Simulation summary

formula; space group; case; method; result
Al4C2Ge; R3m; at a pressure of 6 GPa; LAK; density of states within about 0.2 eV of the Fermi level 0.220 states/eV per atom
TiMoTe4; P-6m2; (0001) biaxial strain, ε = -1.2%; rVV10; "density of states within about 0.2 eV of the Fermi level 0.341 states/eV per atom; energy relative to the unstrained cell 3.006 meV/atom; mean in-plane stress, positive in tension -1.290 GPa"